Compound & Symmetry & Case & Theory & Result \\
\hline
2H-AgInO2 & P63/mmc & holes & HSE06+SOC & thermopower at 900 K for a doping level of 1e+18 cm⁻³ 846 μV/K; thermopower at 900 K for a doping level of 1e+19 cm⁻³ 649 μV/K; thermopower at 900 K for a doping level of 1e+20 cm⁻³ 450 μV/K; thermopower at 900 K for a doping level of 1e+21 cm⁻³ 249 μV/K \\
CaAl2Si2-type BaMg2As2 & P-3m1 & - & HSE06+SOC & intrinsic Seebeck coefficient along the a axis at 900 K -405 μV/K; thermopower S (undoped, c direction, 900 K) 449 μV/K \\
Ba3In2As4 & C2/m & - & r²SCAN+rVV10 & 1D u_rms(Ba) at 0 K 0.043 angstrom; 1D u_rms(In) at 0 K 0.042 angstrom; 1D u_rms(As) at 0 K 0.046 angstrom \\
CuGa5S8 & P-42m & - & r²SCAN+SOC & intrinsic thermopower at 900 K -636 μV/K \\